Task: estimate the HSE06 hybrid DFT result for ordered Cd0.25Hg0.75BiAs (P3m1).
Answer: calculated band gap 0.00 eV